First-principles data

the gas-phase reaction SiCl2I2 → SiCl2 + I2 by transition-state theory on ωB97M(2)//PBE0-D3(BJ) with Lindemann falloff (remark: the same calculation in ωB97M-V missed its lab check on main-group rates; the program warned about an electronic state) -> log10 of the rate constant in s⁻¹ (300 °C, in 100 Pa of N2) -16.3
antipolar Pbca phase of Hf₀.₅Zr₀.₅O₂ with 9.38% Ti substitution on the cation sublattice, relaxed lattice parameters and positions (zero stress), one Zr₁₅Hf₁₄Ti₃O₆₄ SQS, no configurational averaging by DFT (r2SCAN) (remark: not checked against measurements) -> energy relative to the polar Pca21 phase -3.0 meV per formula unit
pristine TiN(100), reaction [C4H9O3P]H* + MoF6 → [C4H9O3P]MoF5* + HF at a full inhibitor layer of butylphosphonic acid (bound by BuPO3H2 → PC4H10O3* + ½ H2; 5.6 per nm²), lateral cell area 1.78 nm², under 10 Pa of gas by transition-state theory on rev-vdW-DF2//r²SCAN+rVV10 (remark: not checked against measurements; from a constrained structure, not a true saddle; its electronic state is in doubt; with estimated vibrations) -> log10 of the reaction probability per collision (400 °C) -31.8
the gas-phase dissociation In(MeCp)Me⁻ (rearranged) → In(MeCp) + CH3⁻ by ωB97M-V//ωB97X-D3(BJ) (remark: not checked against measurements) -> dissociation energy at 0 K 1.96 eV
the reaction Cu(hfac)2* → Cu(CF3C(O)CC(CF3)O)(hfac)* + H* on Cu(111), hfac: hexafluoroacetylacetonate by harmonic transition-state theory on r²SCAN+rVV10//rev-vdW-DF2 (remark: the same calculation in rev-vdW-DF2 missed its lab check on barriers; the barrier may be too low, as DFT didn't follow the whole path) -> log10 of the forward rate constant in s⁻¹ (200 °C) 3.0, log10 of the forward rate constant in s⁻¹ (300 °C) 4.7, log10 of the forward rate constant in s⁻¹ (400 °C) 5.9, log10 of the backward rate constant in s⁻¹ (300 °C, per site at unit coverages) 4.8, log10 of the reaction probability per collision from the gas (300 °C) 0.0
an isolated pair of neutral H and Te atoms, lowest electronic state found, relative to the separate atoms by scalar-relativistic ωB97M-V (remark: not checked against measurements) -> interaction energy (0.6 Å apart) 73.22 eV, interaction energy (0.7 Å apart) 44.82 eV, interaction energy (0.8 Å apart) 27.25 eV, interaction energy (0.9 Å apart) 15.91 eV, interaction energy (1 Å apart) 8.546 eV, interaction energy (1.1 Å apart) 3.800 eV
bare Mo(110), reaction MoO2(acac)2 → MoO(acac)2* + O* (MoO2(acac)2 = bis(acetylacetonato)dioxomolybdenum) at a full inhibitor layer of butanethiol (bound by BuSH → C4H9S* + ½ H2; 5.9 per nm²), 1.54 nm² cell, gas at 10 Pa by transition-state theory on rev-vdW-DF2//r²SCAN+rVV10 (remark: not checked against measurements; from a constrained structure, not a true saddle; the final products' energy is unknown; with estimated vibrations) -> log10 of the net rate per site in s⁻¹, ignoring competing reactions (150 °C) -66.8, log10 of the net rate per site in s⁻¹, ignoring competing reactions (250 °C) -55.0, log10 of the net rate per site in s⁻¹, ignoring competing reactions (350 °C) -47.0
formation of B* and O* from BO* on a γ-TiAl(110) slab terminated by its Al layer by rev-vdW-DF2 (remark: this method missed its lab check) -> activation barrier from the adsorbed reactant 0.93 eV
N on O's site in amorphous In-Zn oxide (In:Zn = 5:1), mean over sites, Fermi level at the conduction band minimum, against ½N2 and ½O2 by HISS (remark: a learned potential made the glass; not checked against measurements, and a related check on crystals missed) -> formation energy (charge +1) 5.34 eV, formation energy (charge -1) 4.34 eV
hydrogenated amorphous silicon carbonitride (SiCN:H) with 39% H (modelled as Si36N22C28H54), reaction Si-H + CH3OH → Si-OCH3 + H2 of one molecule with one Si-H bond, at one 1.49 Å bond picked as typical, with the attacked Si bonded to 1 H, 2 N and 1 C, and the leaving H to 1 Si by transition-state theory on r²SCAN+rVV10 (remark: not checked against measurements; the glass is a bond-switching model; may be several orders of magnitude too high; no tunnelling or back reaction) -> log10 of the rate constant in s⁻¹ (once the molecule is beside the bond, 25 °C) -19.0, log10 of the rate per bond in s⁻¹ (in equilibrium with the gas at 1 bar, 25 °C) -19.2
dissociative electron ionisation of an isolated IrHCl molecule into IrCl⁺, atomic hydrogen and 2 outgoing electrons by ωB97M-V//ωB97X-D3(BJ) (remark: not checked against measurements) -> thermochemical threshold energy at 0 K 11.85 eV
(Mg, Ta)-codoped w-AlN with Mg on 25% and Ta on 12.5% of cation sites, (0001) film, biaxial strain ε = 0%, one quasi-random cation arrangement in an Al₃₀Mg₁₂Ta₆N₄₈ cell by DFT (r2SCAN) (remark: not checked against measurements) -> lattice constant a 3.221 Å, lattice constant c 5.063 Å
monolayer H-MoTe2 on a polar monolayer of α-In2Se3, 2×2 on √3×√3 cells, rotated by 30°, the polar layer strained to fit, the polar layer's dipole towards H-MoTe2, which lies on its fourfold side by HSE06 on r²SCAN+rVV10 geometries (remark: not checked against measurements) -> valence band maximum relative to the vacuum above (at K in the supercell's folded zone) -5.212 eV, share of the valence band maximum on layer 1 from the bottom 0.00 %, share of the valence band maximum on layer 2 from the bottom 100 %, conduction band minimum relative to the vacuum above (at Γ in the supercell's folded zone) -4.004 eV, share of the conduction band minimum on layer 1 from the bottom 92 %, share of the conduction band minimum on layer 2 from the bottom 8 %
cluster of 5 Ir atoms on the clean W termination of WC(0001), without surface reaction by RPBE (remark: the same calculation in r2SCAN+rVV10 missed its lab check; a larger cell may hold a lower, longer shape) -> energy of the heaped or upright form less the flat-lying form 2.63 eV
the gas-phase dissociation TaBr5 → TaBr4 + Br by ωB97M-V//ωB97X-D3(BJ) (remark: not checked against measurements) -> bond dissociation energy at 0 K 2.61 eV
amorphous Si₃N₄, surface groups: 4.3 NH₂/nm² + 4.3 NH/nm², reaction [C4H10N]H* + HfCp(NMe2)3 → [C4H10N]Hf(C5H5)(NMe2)2* + HNMe2 (HfCp(NMe2)3 = (cyclopentadienyl)tris(dimethylamido)hafnium) at a full inhibitor layer of butylamine (bound by BuNH2 → C4H11N*; 1.7 per nm²), lateral cell area 1.16 nm², under 10 Pa of gas by transition-state theory on optB88-vdW//r²SCAN+rVV10 (remark: not checked against measurements; an unconfirmed saddle; its edge-sharing tetrahedra may be unusually reactive; one patch of a glass that a learned potential made; other bonds change too; the slab has a lower form; with estimated vibrations) -> Arrhenius activation energy of the reaction from the adsorbed state (250 °C) 0.95 eV, log10 of the rate constant of the reaction from the adsorbed state in s⁻¹ (250 °C) 2.7, log10 of the reaction probability per collision (250 °C) -4.5
monoclinic HfO₂, nitrogen at an interstitial site, total magnetic moment 0 μB for q = +3 and 1 μB for q = +2 by hybrid DFT (HSE06) -> transition level above valence band (+3/+2) 0.94 eV, transition level below conduction band (+3/+2) 4.78 eV
surface reaction BF* + H* → HF* + B* on the Ru(0001) surface by rev-vdW-DF2 -> B-F distance in the transition state (breaking bond) 1.65 Å, F-H distance in the transition state (forming bond) 1.06 Å, magnitude of the transition state's imaginary frequency (rigid slab) 655 cm-1, net Bader charge on the adsorbate in the transition state 0.15 e, zero-point correction to the forward barrier -0.04 eV
α-Al₂O₃, carbon dopant on an oxygen site, charge +1, spin 1/2, about C1 symmetry, nucleus: Al with 5 O at 1.87 to 2.02 Å and 1 C at 1.94 Å, 1.94 Å from the atom with the most spin by hybrid DFT (HSE06) (remark: this charge is never the stable one) -> quadrupole coupling eQVzz/h of ²⁷Al -12.6 MHz, field-gradient asymmetry η 0.30, net spin on the atom (in its Voronoi cell) 0.000 electrons, net s spin on the atom (in its PAW sphere) -0.004 electrons, net p spin on the atom (in its PAW sphere) -0.005 electrons, net d spin on the atom (in its PAW sphere) 0.002 electrons
amorphous In-Ga-Zn-O (In:Ga:Zn = 4:2:3), O atom (bonded to 1 In, 1 Ga and 1 Zn; to 1 In, 1 Ga and 2 Zn without the defect; 1.51 Å from the defect) at interstitial H (charge +1; as a hydroxyl; nearest metals Zn at 2.3 Å, In at 2.4 Å, Ga at 2.5 Å, Zn at 2.7 Å and In at 3.0 Å) by LAK on r²SCAN geometries (remark: such values missed their lab check; a learned potential made the glass; includes a lasting rearrangement of the glass; the sign means little, as η is near 1) -> quadrupole coupling C_Q of ¹⁷O 2.71 MHz
isolated system of one neutral bromine atom and one neutral krypton atom, energies in the center-of-mass system, collision at zero impact parameter, lowest state found by scalar-relativistic CCSD(T) (remark: not checked against measurements) -> distance of closest approach (at 1 eV) 2.435 Å, distance of closest approach (at 3 eV) 2.139 Å, distance of closest approach (at 10 eV) 1.795 Å, distance of closest approach (at 30 eV) 1.462 Å, distance of closest approach (at 100 eV) 1.138 Å, distance of closest approach (at 300 eV) 0.860 Å
F⁻ attack on Ge(OH)₃-H in water with cleavage of the Ge–H bond, extra explicit waters: 3, etchant: 1 M, mechanism: associative by ωB97M-V/SMD//B3LYP-D4 (remark: this method missed its lab check) -> Gibbs energy of the reactant complex relative to the separated reactants (25 °C) 20.2 kJ/mol, Gibbs energy of the first transition state relative to the separated reactants (Ge-F forms, 25 °C) 31.3 kJ/mol, Gibbs energy of the first intermediate relative to the separated reactants (adduct, 25 °C) 27.5 kJ/mol, Gibbs energy of the second transition state relative to the separated reactants (Ge-H breaks, 25 °C) 147.3 kJ/mol, Gibbs energy of the second intermediate relative to the separated reactants (with the bond broken and a new group on the center, 25 °C) 136.9 kJ/mol, Gibbs energy of the third transition state relative to the separated reactants (2 H transfers, 25 °C) 149.1 kJ/mol
α-cristobalite SiO2(101) with 4.9 single silanols per nm², F atom (bonded to Ta; F-Ta 1.84 Å) of intact adsorbed TaF5, coverage 0.61 per nm² by PBEsol ΔSCF on r²SCAN+rVV10 geometries (remark: its lab check passed, but had no case like this) -> core-level F 1s binding energy (from the vacuum level of the adsorbate-free surface, calibrated to one measured line) 692.23 eV
(112̄4) symmetric tilt boundary about the [11̄00] axis in hexagonal close-packed Hf by DFT (r2SCAN) (remark: not checked against measurements) -> work of cleaving the perfect crystal on the boundary's planes 4.40 J/m²
dissociation of AsOCl₂ into AsCl₂ and O in the gas phase by r²SCAN-D4//ωB97X-D3(BJ) (remark: not checked against measurements) -> bond dissociation energy at 0 K 3.50 eV
five-coordinate site of GaF₃(011̄2), ligand transfer F* + Al(CH3)3 → CH3* + AlF(CH3)2, which hands CH3 to a top Ga atom (originally bonded to 5 F), 2.01 nm² surface cell by HSE06-D3(BJ)//r²SCAN+rVV10 (remark: not checked against measurements) -> reaction energy (from the separated reactants to the separated products) -0.52 eV, reaction energy (from the separated reactants to the adsorbed products, before desorption) -2.30 eV, desorption energy of the gaseous product 1.78 eV
dissociative electron attachment to gas-phase CF₃OO yielding CF₃O⁻ + O, parent molecule: trifluoromethylperoxyl radical by CCSD(T)//ωB97X-D3(BJ) (remark: not checked against measurements) -> thermochemical threshold energy at 0 K -1.95 eV
gaseous SiCl(SH), name: chloro(sulfanyl)silicon by ωB97M-V without VV10//ωB97X-D3(BJ) -> dipole moment 1.71 D
Co [#225], unsupported 0.69-nm-thick nanosheet with (100) faces, made, 4-monolayer film, J ∥ [001], 300 K by DFT (PBEsol) (remark: not checked against measurements; a lower magnetic state may have been missed) -> ballistic conductance per width (Fermi level shifted by -0.2 eV) 14.3 G₀/nm, ballistic conductance per width (Fermi level shifted by -0.1 eV) 13.6 G₀/nm, ballistic conductance per width (Fermi level shifted by +0.1 eV) 14.1 G₀/nm, ballistic conductance per width (Fermi level shifted by +0.2 eV) 14.5 G₀/nm
dangling bond on an O atom bonded to one Si, near the interface between SiO₂ and Si(110), model 2, in the amorphous SiO₂, 3.6 Å away from interface 2 by HISS (remark: one site in one model; shallow levels aren't counted; a metastable neutral radical may be missing) -> stable charge across the gap of Si -1 e
the reaction RhCl(CO)2* → RhCl(CO)* + CO* on Rh(111) precovered with 9.9 Si per nm², 1.01 nm² cell by rev-vdW-DF2 -> Rh-C distance in the transition state (breaking bond) 2.85 Å, magnitude of the transition state's imaginary frequency (rigid slab) 44 cm-1, net Bader charge on the adsorbate in the transition state -1.81 e, zero-point correction to the forward barrier -0.04 eV
Cu2O(100) with 5.6 bridging OH per nm² (a model of copper's native oxide), reaction Ru(cymene)(chd) → Ru(cymene)* + chd (with one of the surface's OH pulled off it and onto the Ru in the product's settled form; Ru(cymene)(chd) = (1,3-cyclohexadiene)(p-cymene)ruthenium), 1.43 nm² cell, gas at 10 Pa by transition-state theory on rev-vdW-DF2//r²SCAN+rVV10 (remark: this method missed its lab check on sticking probabilities; a higher saddle may lie on the way; a lower path may exist; crowded by its periodic images; the saddle may be that of another motion; with estimated vibrations) -> Arrhenius activation energy of the reaction from the adsorbed state (250 °C) 2.45 eV, log10 of the rate constant of the reaction from the adsorbed state in s⁻¹ (250 °C) -12.4